DFT results

## β-trisilicon tetranitride, Zn_Si, charge -1, spin 1/2, about Cs symmetry, nucleus: N with 3 Si at 1.72 to 1.74 Å, 2.77 Å from the atom with the most spin, mean of 2 alike
PBEsol on HSE06 geometries results
¹⁴N isotropic hyperfine coupling constant: 0.40 MHz
¹⁴N dipolar HFCC A_dip (A∥ = A_iso + 2A_dip): 1.30 MHz
C_Q(¹⁴N): -2.13 MHz
local spin population from Voronoi analysis: 0.021 electrons

## cubic BAs [F-43m], Hf on B's site, charge +1, Hf relaxed off the site, no free-carrier scattering, 1e20 defects/cm³
PBEsol (partly with r2SCAN force constants) + T-matrix and Boltzmann transport results
remark: the same calculation in r2SCAN missed its lab check on dopants that give free carriers; from a small supercell, whose images affect the defect strongly
LTC at room temperature with a 20 nm boundary MFP: 14.5 W/(m·K)
LTC at room temperature with a 100 nm boundary MFP: 28.9 W/(m·K)
LTC at room temperature with a 1000 nm boundary MFP: 42.9 W/(m·K)

## the gas-phase reaction PEt2 → PEt + Et
a collision-limit estimate on r2SCAN-D4//PBE0-D3(BJ) results
remark: not checked against measurements
log10 of the upper limit to the high-pressure-limit rate constant (s⁻¹) at 200 °C: -8.4
log10 of the upper limit to the high-pressure-limit rate constant (s⁻¹) at 300 °C: -3.4
log10 of the upper limit to the high-pressure-limit rate constant (s⁻¹) at 400 °C: 0.1

## epitaxial Fe strained to the in-plane lattice of Pd(110), 1 monolayer
r2SCAN+rVV10 results
remark: the slab's magnetism may be an artefact
workfunction: 3.91 eV
shortest interfacial bond length to substrate Pd: 2.44 angstrom
net atomic charge from Bader analysis, per first-layer atom: 0.59 e
magnitude of the Hirshfeld spin population N↑ − N↓ per atom in the top layer: 3.53 Bohr magnetons
surface-layer d-band centre with respect to the Fermi level: -1.98 eV

## amorphous gallium zinc oxide with an atomic Ga:Zn ratio of 5:1, O atom (neighbours Ga at 1.84 Å (which has 4 O), Ga at 1.88 Å (4 O), Ga at 1.90 Å (5 O); 2.46 Å from the defect) at interstitial H (charge -1; as H on metal; nearest metals Ga at 1.6 Å, Ga at 2.1 Å, Ga at 3.0 Å, Ga at 3.1 Å and Zn at 3.3 Å)
LAK on r2SCAN geometries results
remark: such values missed their lab check; a learned potential made the glass; usually not the lowest form at this charge; includes a lasting rearrangement of the glass
¹⁷O quadrupolar coupling constant C_Q: 5.31 MHz
η (EFG): 0.30

## LuNi₄As₂ [#136], r2SCAN structure
r2SCAN results
Sharvin conductance per unit area through the (001) plane: 0.575 ×10¹⁵ S/m²
Sharvin conductance per unit area through the (100) plane: 0.349 ×10¹⁵ S/m²
Sharvin conductance per unit area through the (110) plane: 0.366 ×10¹⁵ S/m²
Sharvin conductance per unit area through the (101) plane: 0.537 ×10¹⁵ S/m²
Sharvin conductance per unit area through the (111) plane: 0.511 ×10¹⁵ S/m²

## a-InGaZnO₄ cooled at a rate of 3 × 10¹² K/s, Ga atom (neighbours O at 1.81, 1.83 and 1.92 Å; H at 1.65 Å; nearest metal Zn at 3.06 Å; 1.65 Å from the defect) at an O vacancy holding two H (charge +2; as one H on metal and a hydroxyl; the missing O was bonded to 1 In, 1 Ga and 2 Zn; nearest metals Ga at 1.9 Å, Zn at 2.1 Å, Zn at 2.5 Å, In at 2.6 Å and Ga at 3.5 Å)
HSE06 ΔSCF on r2SCAN geometries results
remark: not checked against measurements; a learned potential made the glass; includes a lasting rearrangement of the glass; without the cell's charged background, about 0.2 eV higher per unit of positive charge
Ga 2p core-level binding energy shift relative to the Ga average in the defect-free film: -0.04 eV

## 2-atom iridium nucleus on clean TiN(111) (Ti-terminated), lowest form found, unreacted with the surface
RPBE results
remark: the same calculation in r2SCAN+rVV10 missed its lab check; the slab's magnetism may be an artefact
energy released per atom when isolated adatoms aggregate into the cluster (positive if exothermic): -0.06 eV
dissociation energy for loss of one atom as an isolated adatom: -0.12 eV
formation energy per atom relative to the bulk metal: -0.64 eV
mean adsorption energy per atom relative to free atoms (positive = exothermic): 7.17 eV

## gaseous HfHF3, name: trifluorohydridohafnium
B2GP-PLYP-D3(BJ)//ωB97X-D3(BJ) results
remark: not checked against measurements
vertical ionization energy: 11.92 eV
adiabatic ionization energy: 11.00 eV
electron affinity (adiabatic): 0.21 eV
vertical detachment energy of the anion: 1.59 eV

## formation of the [NiF₂(OH)(H₂O)₃]⁻ anion by H⁺ release from aqueous [NiF₂(H₂O)₄]
ωB97M-V/C-PCM//B3LYP-D4 with no outer waters and a literature proton hydration energy results
remark: the same calculation in ωB97M-V/SMD missed its lab check
pKa (25 °C): 14.1

## monoclinic (P21/c) Hf0.25Zr0.75O2 with Ge on 6.25% of the cation sites, stress-free, one quasi-random Zr23Hf7Ge2O64 cell
r2SCAN+rVV10 results
remark: not checked against measurements
smallest pseudocubic lattice constant: 5.116 angstrom
middle pseudocubic lattice parameter: 5.143 angstrom
longest pseudocubic axis: 5.340 angstrom

## tungsten silicide [#139], C11b structure, in tension along [101], other stresses relaxed
r2SCAN results
small-strain Young's modulus: 538 GPa